Simulation summary

With RPBE//rev-vdW-DF2, we obtain for (CH3)2NNH2* → N(CH3)2* + NH2* over Ru(0001) precovered with 4-isopropyltoluene at 0.6 nm⁻² (1.59 nm² cell, cymene: p-cymene) (remark: any barrier to entering the layer is left out) an energy of the transition state relative to the gas-phase reactant of 0.09 eV.
Calculations on the reaction chd* → cyclo[CH2CHCHCHCHCH]* + H* on Mo(110) precovered with 3.6 PF3 per nm² (1.12 nm² cell, chd: 1,3-cyclohexadiene) with r²SCAN+rVV10//rev-vdW-DF2 (remark: the same calculation in rev-vdW-DF2 missed its lab check on clean surfaces' barriers; any barrier to entering the layer is left out) yield an energy of the transition state relative to the gas-phase reactant of -2.86 eV.